Compound & Space group & System & Theory & Result \\
\hline
tetragonal Co1 Ni1 Sn1 Zn1 & P4mm, no. 99 & +2.4% equibiaxial strain in (001), other strain components zero & DFT-LDA & density of states within about 0.2 eV of the Fermi level 0.707 states/eV per atom; spin polarisation near the Fermi level 2.03 %; largest spin moment on one atom 0.565 μB \\
orthorhombic Al6 Ta1 Ti1 & Cmmm, no. 65 & -3% equibiaxial strain in (001) & GGA-PBE & density of states within about 0.2 eV of the Fermi level 0.293 states/eV per atom \\